Simulation summary

Task: estimate the MACE-MPA-0+D3(BJ) (machine-learned potential) result for AcSrO2I [I4mm, tetragonal].
Answer: cell volume per atom 24.7 Å³ per atom

Q: What does HSE give for CuKS [Pnma, orthorhombic]?
A: The cell volume per atom is 30.3 Å³ per atom.

Task: estimate the SCAN result for PtPdTa6 [Pm-3, cubic].
Answer: cell volume per atom 16.8 Å³ per atom

Task: estimate the r²SCAN+D3(BJ) result for PdYBC [P4/nmm, tetragonal].
Answer: cell volume per atom 13.4 Å³ per atom

Task: estimate the r²SCAN0 result for BaAs2P [C2/m, monoclinic].
Answer: cell volume per atom 26.8 Å³ per atom

Task: estimate the HSE result for Al3GaP2Sb2 [Cm, monoclinic].
Answer: cell volume per atom 24.6 Å³ per atom

Task: estimate the PET-OMAD-S (machine-learned potential) result for Al4NP2As [Pmm2].
Answer: cell volume per atom 17.8 Å³ per atom

Task: estimate the r²SCAN+rVV10 result for MnCrO2F2 [Cmmm, orthorhombic].
Answer: cell volume per atom 10.5 Å³ per atom